Computed values

Task: estimate the r²SCAN+U result for Ca2CrReO6 (P21/c).
Answer: Ca 3d projected DOS at the Fermi level (states/eV per Ca atom) 0.015, Cr 3d projected DOS at the Fermi level (states/eV per Cr atom) 0.030, Re 5d projected DOS at the Fermi level (states/eV per Re atom) 0.74 and O 2p projected DOS at the Fermi level (states/eV per O atom) 0.081

Task: estimate the r²SCAN result for Ru$_{2}$Y$_{3}$Zn$_{9}$ (Immm).
Answer: Y 4d projected DOS at the Fermi level (states/eV per Y atom) 1.12, Ru 4d projected DOS at the Fermi level (states/eV per Ru atom) 0.93 and Zn 3d projected DOS at the Fermi level (states/eV per Zn atom) 0.016

Q: What does r²SCAN give for Fe$_{8}$Hf$_{3}$Sn (R3m)?
A: The Hf 5d projected DOS at the Fermi level (states/eV per Hf atom) is 0.29, the Fe 3d projected DOS at the Fermi level (states/eV per Fe atom) is 0.31, the Sn 5s projected DOS at the Fermi level (states/eV per Sn atom) is 0.023 and the Sn 5p projected DOS at the Fermi level (states/eV per Sn atom) is 0.27.

Q: What does r²SCAN give for O$_{2}$Zr$_{3}$ (R$\bar{3}$c)?
A: The Zr 4d projected DOS at the Fermi level (states/eV per Zr atom) is 0.24 and the O 2p projected DOS at the Fermi level (states/eV per O atom) is 0.021.

Task: estimate the r²SCAN result for In$_{2}$Mg$_{3}$Sc$_{3}$ (Pmmm).
Answer: Sc 3d projected DOS at the Fermi level (states/eV per Sc atom) 1.13, In 5s projected DOS at the Fermi level (states/eV per In atom) 0.011 and In 5p projected DOS at the Fermi level (states/eV per In atom) 0.45

Task: estimate the r²SCAN result for Ba5PtAg2O (Cmc21).
Answer: Ba 5d projected DOS at the Fermi level (states/eV per Ba atom) 0.59, Pt 5d projected DOS at the Fermi level (states/eV per Pt atom) 0.050, Ag 4d projected DOS at the Fermi level (states/eV per Ag atom) 0.014 and O 2p projected DOS at the Fermi level (states/eV per O atom) 0.056

Task: estimate the r²SCAN result for Ag$_{2}$Sc$_{3}$Zn$_{7}$ (R$\bar{3}$m).
Answer: Sc 3d projected DOS at the Fermi level (states/eV per Sc atom) 1.52, Ag 4d projected DOS at the Fermi level (states/eV per Ag atom) 0.048 and Zn 3d projected DOS at the Fermi level (states/eV per Zn atom) 0.013

Q: What does r²SCAN give for Al$_{5}$MgPt (P4/mmm)?
A: The Pt 5d projected DOS at the Fermi level (states/eV per Pt atom) is 0.15 and the Al 3p projected DOS at the Fermi level (states/eV per Al atom) is 0.24.